Calculated properties

Q: What does LAK on r²SCAN geometries give for an O atom (bonded to 1 In, 1 Ga and 2 Zn; to 1 In, 1 Ga and 1 Zn without the defect; 3.34 Å from the defect) at an O vacancy (charge 0; the missing O was bonded to 2 In and 1 Ga; nearest metals In at 1.5 Å, Ga at 1.7 Å, In at 2.5 Å, Zn at 3.2 Å and In at 3.5 Å) in low-density non-crystalline InGaZnO₄ (mass density 5.53 g/cm³) (remark: such values missed their lab check; a learned potential made the glass; the sign means little, as η is near 1)?
A: The ¹⁷O C_Q is -2.43 MHz.